Calculated properties

[r²SCAN+rVV10 on r²SCAN geometries] Ru (P6_3/mmc), cleavage through a sheet of Rh on Ru sites in the (0001) plane, Rh coverage 3.95 atoms nm⁻² or 1 per 4 primitive 1×1 cells, no net cell charge, cleavage through a 2.13 Å interlayer gap (remark: the same calculation in r2SCAN missed its lab check): E_seg per Rh atom (bulk → relaxed cleavage surface, negative values weaken cohesion) = -0.33 eV, relative change in relaxed work of separation with respect to the pure crystal = -3.2 %